Computed values

According to DFT (r2SCAN), Y3MnNi8 (space group R3m) has a net spin moment of 0.45 μB per atom. At the r2SCAN+rVV10 level, Ag6BiBr12 (space group R-3, #148) shows a ρλ product along the least favorable axis of 713 ×10⁻¹⁶ Ω m². At the r2SCAN+rVV10 level, Ba2Sn2Sb2As (space group C2/m, #12) shows a ρλ product along the least favorable axis of 118 ×10⁻¹⁶ Ω m². At the DFT (r2SCAN) level, Pr3Al4AmO12 (space group C2, #5) (remark: 4f levels left out) shows an energy above hull (E_hull) of 5 meV per atom, a density of 7.49 g cm⁻³ and a non-4f contribution to the total magnetic moment of 6 μB per formula unit. At the DFT (r2SCAN) level, Y3PtGa3 (space group C2/m, #12) shows an Y-4d N(EF) per eV per Y atom of 0.64, a Pt-5d N(EF) per eV per Pt atom of 0.21, a Ga-4s N(EF) per eV per Ga atom of 0.016 and a Ga-4p N(EF) per eV per Ga atom of 0.30. According to DFT (r2SCAN), AgMgAlF6 (space group P-31c, #163) has a pressure coefficient of the band gap dE_g/dP of -26.7 meV/GPa, a theoretical derivative of the band gap with respect to ln V of 1.44 eV, a theoretical change in the smallest direct energy gap per unit volumetric strain of 1.44 eV and a bulk modulus of 53.7 GPa. At the DFT (r2SCAN) level, La2Pt3Zn2 (space group Cmcm, #63) shows a N(EF) with SOC of 0.50 per eV per atom and an atomisation energy per atom including spin-orbit effects of 4.71 eV/atom. At the r2SCAN+rVV10 level, InGa3Sb4 (space group P-43m, #215) shows a nearest-neighbour Ga–Sb distance of 2.66 angstrom and a nearest-neighbour In–Sb distance of 2.78 angstrom. At the DFT (r2SCAN) level, Sr2Au7In (space group P-4m2) shows a rigidity modulus of 11.1 GPa, an elastic modulus of 31.7 GPa, a Poisson's ratio of 0.43, a density of 12 g cm⁻³, a bulk modulus of 72.1 GPa and an AU of 2.1. According to r2SCAN+rVV10, CaCdSnCl6 (space group P-31c) has a cadmium 4d occupation number per atom of 10, a DOS-weighted average of E − E_VBM over occupied Cd 4d states of -7.53 eV, a tin 5s occupation number per atom of 2.0, a DOS-weighted average of E − E_VBM over occupied Sn 5s states of -4.35 eV, a tin 5p occupation number per atom of 1.2 and a chlorine 3p occupation number per atom of 5.6. According to DFT (r2SCAN), Zr2PdGa (space group Amm2, #38) has a volume per atom of 19.1 Å³/atom. According to r2SCAN+rVV10, lanthanum monotelluride (space group P63/mmc, #194) has a formation energy of -1.76 eV/atom. Experiment gives LaTe (Fm-3m) a formation enthalpy of -279.2 kJ/mol (298 K, Knudsen effusion mass spectrometry). According to DFT (r2SCAN), Ta3Sn (space group Pm-3n) has an EFG Vzz (Ta) of -3.37 ×10²¹ V/m², a Ta quadrupolar asymmetry parameter ηQ of 0.00, a magnitude of the Ta quadrupole coupling constant of 259 MHz, a maximum tantalum nuclear quadrupole resonance (NQR) frequency of 55.4 MHz and an EFG Vzz (Sn) of 0.00 ×10²¹ V/m². At the DFT (r2SCAN) level, ScCoPdSn (space group F-43m) shows a tin 5s occupation number per atom of 1.4, a DOS-weighted average of E − EF over occupied Sn 5s states of -8.52 eV, a tin 5p occupation number per atom of 3.2 and a DOS-weighted average of E − EF over occupied Sn 5p states of -3.63 eV. At the DFT (r2SCAN) level, Na5AuO2Se (space group P4/mmm, #123) shows a me* in the ab plane of 0.65 m_0 and an electron effective mass along c of 2.4 m_0. At the DFT (r2SCAN) level, SrAgF4 (space group I4/mcm, #140) shows an elastic constant C11 of 92.2 GPa, an elastic constant C12 of 49.6 GPa, an elastic constant C13 of 52.1 GPa, an elastic constant C33 of 118 GPa, an elastic constant C44 of 27.4 GPa and an elastic constant C66 of 30.6 GPa. According to DFT (r2SCAN), Zr4NiPt (space group I422, #97) has an ε1 at 633 nm of -7.3 and an imaginary relative permittivity (2nk) at 633 nm of 23. According to DFT (r2SCAN), Y4NiPd (space group C2/c, #15) has an EFG Vzz (Ni) of 5.13 ×10²¹ V/m², a Ni quadrupolar asymmetry parameter ηQ of 0.88, a magnitude of the Ni quadrupole coupling constant of 20.1 MHz, a maximum nickel nuclear quadrupole resonance (NQR) frequency of 11.3 MHz, an EFG Vzz (Pd) of 5.79 ×10²¹ V/m² and a Pd quadrupolar asymmetry parameter ηQ of 0.47. At the r2SCAN+rVV10 level, Al2Si2O5(OH)4 (space group Cc, #9) shows a density of 2.64 g cm⁻³. As measured, it has a density of 2.6 g/cm³ (dickite, 298 K, X-ray). At the DFT (r2SCAN) level, Nb5Ga3B (space group P63/mcm, #193) shows an elastic constant C11 of 364 GPa, an elastic constant C12 of 100 GPa, an elastic constant C13 of 97.6 GPa, an elastic constant C33 of 345 GPa and an elastic constant C44 of 123 GPa. At the DFT (r2SCAN) level, CeRu4Sn6 (space group I-42m, #121) shows a net spin moment of 0.00 μB per atom. At the hybrid DFT (HSE06) level, inverse trirutile Cr2MoO6 shows a theoretical Eg of 2.10 eV. At the DFT (r2SCAN) level, ScHfCoSi2 (space group C2/m, #12) shows a Drude plasma frequency of 2.58 eV, a root-mean-square Fermi velocity of 3.19 ×10⁵ m/s, a ρ·λ of 25.4 ×10⁻¹⁶ Ω m², a minimum plasma frequency of 1.93 eV, a ħω_p (max) of 3.10 eV and a resistivity scaling figure of merit ρλ for the best axis of 18.7 ×10⁻¹⁶ Ω m². According to DFT (r2SCAN), Ca2Mg3Au4 (space group P21/c, #14) has a Drude plasma frequency of 4.05 eV, a root-mean-square Fermi velocity of 5.93 ×10⁵ m/s, a ρ·λ of 18.9 ×10⁻¹⁶ Ω m², a minimum plasma frequency of 3.64 eV, a ħω_p (max) of 4.28 eV and a resistivity scaling figure of merit ρλ for the best axis of 16.7 ×10⁻¹⁶ Ω m².